* GaAlN2 in P4/mmm, uniaxially strained by +3% along [100], zero transverse strain: AM05 calculated direct band gap 1.666 eV